- zinc-blende AlP, Ni in an interstitial position (Ni(i)), zero net charge: r2SCAN meta-GGA (remark: rough, as an atom is too loosely held to be harmonic) Ni–P stretching force constant for the 4 nearest P neighbors 1.9 eV/Å², Ni–Al stretching force constant for the 6 nearest Al neighbors 0.2 eV/Å²